First-principles data

We ran DFT (r2SCAN) on Cr1 Fe1 Te2 (space group P-3m1) and found that its magnetization M is 1.01 μB/atom.
We ran PBE+U on BiFeO3 (space group P4mm) (+1.6% biaxial strain in the (001) plane) and found that its magnetization M is 0.00 μB/atom. In the lab, BiFeO3 (perovskite) shows a saturation moment per atom of 0.01 μB (in a saturating field, 5 K, weak ferromagnetism of canted antiferromagnet, epitaxial film, SQUID magnetometry).
We ran r²SCAN+rVV10 on Cr2ZrCN2 (space group I4mm) (-2.4% biaxial strain in the (001) plane) and found that its magnetization M is 0.86 μB/atom.
When Bi2Mn2O3Se2 (space group I4/mmm) (+3% uniaxial strain along [100]) is calculated with r²SCAN+rVV10 (remark: not the ground state), the magnetization M is 1.11 μB/atom.
When cerium hexaboride (space group Pm-3m) is calculated with DFT-PBEsol, the magnetization M is 0.08 μB/atom.
We ran DFT-PBE on Ba3Mn4Bi8 (space group P-1) and found that its magnetization M is 0.00 μB/atom.
When Ba2MnHgS4 (space group P4/mmm) (+4.5% shear strain between [100] and [001]) is calculated with DFT-PBE, the magnetization M is 0.53 μB/atom.
When Ni2In-type MnNiGe (under uniaxial strain of +3% in the [1-100] direction) is calculated with DFT-PBE, the magnetization M is 1.01 μB/atom.
When Cu1 Mn4 Ni1 O8 (space group F-43m) is calculated with DFT-PBEsol, the magnetization M is 0.73 μB/atom.
When KCu3MnS4 (space group P-43m) (+1.5% biaxial strain in the (001) plane, other dimensions held) is calculated with DFT-PBEsol, the magnetization M is 0.33 μB/atom.
We ran DFT-PBEsol on Cr1 Cu1 K1 N2 (space group P-4m2) and found that its magnetization M is 0.39 μB/atom.
When Pt3 S1 Se7 Ti1 (space group P3m1) (-2.4% (11-20) biaxial strain) is calculated with PBE+D3(BJ), the magnetization M is 0.01 μB/atom.
When Bi2 Ni1 Rb4 (space group C222_1) is calculated with DFT-PBE, the magnetization M is 0.00 μB/atom.
We ran DFT-PBE on La2 Ni1 O6 Si1 (space group P4/mmm) and found that its magnetization M is 0.05 μB/atom.
We ran DFT (r2SCAN) on Al1 Fe3 H1 (space group Pm-3m) (under uniaxial strain of -2.4% in the [110] direction) and found that its magnetization M is 1.37 μB/atom.
We ran hybrid DFT (HSE06) on Cd3 Cu1 O4 (space group C2/m) and found that its magnetization M is 0.12 μB/atom.
We ran vdW-DF2 on Co1 Mn1 Ni1 Pt1 (space group Pmmm) (biaxially strained by +4.5% in the (001) plane, cell otherwise fixed) and found that its magnetization M is 1.66 μB/atom.
When Nb1 O4 V1 (space group Cmmm) is calculated with DFT (r2SCAN), the magnetization M is 0.32 μB/atom.
We ran DFT-PBEsol on Co1 Fe4 (space group I4/mmm) and found that its magnetization M is 2.29 μB/atom.
When La4CoO7 (space group C2/m) is calculated with PBE+U, the magnetization M is 0.00 μB/atom.
We ran DFT-PBEsol on Fe2PtNi (space group P2/m) and found that its magnetization M is 1.61 μB/atom.
When Bi1 Mn1 Na1 (space group P4/nmm) (-1.5% (110) biaxial strain) is calculated with vdW-DF-cx, the magnetization M is 0.00 μB/atom.
When Cd4 Ni1 Se5 (space group R3m) (under 2 GPa) is calculated with DFT-PBEsol, the magnetization M is 0.09 μB/atom.
We ran DFT-PBEsol on manganese(III) phosphate (space group Cmcm) (+1% (001) biaxial strain) and found that its magnetization M is 0.67 μB/atom.
When Cr1 Mo3 N4 (space group C2/m) (under uniaxial strain of +1% in the [0001] direction) is calculated with hybrid DFT (HSE06), the magnetization M is 0.00 μB/atom.
When Al1 Mo4 S8 (space group F-43m) (under 4.5 GPa) is calculated with hybrid DFT (HSE06), the magnetization M is 0.08 μB/atom.
When hexagonal Gd2O3 (space group P-3m1) is calculated with MS2, the magnetization M is 2.80 μB/atom.
When Br10 Co1 Y6 (space group P-1) is calculated with DFT-PBEsol, the magnetization M is 0.06 μB/atom.
We ran DFT-PBEsol on distrontium rhodate (space group I4/mmm) (under 15 GPa) and found that its magnetization M is 0.03 μB/atom.
We ran PBE+U on Cd3 Cr2 O7 (space group Cmcm) and found that its magnetization M is 0.00 μB/atom.
We ran DFT (r2SCAN) on Co4 Fe5 Pd1 (space group P4/mmm) (+1% (001) biaxial strain) and found that its magnetization M is 2.31 μB/atom.
We ran DFT (r2SCAN) on Cr2 O9 Sr3 V1 (space group P6_3/mmc) and found that its magnetization M is 0.00 μB/atom.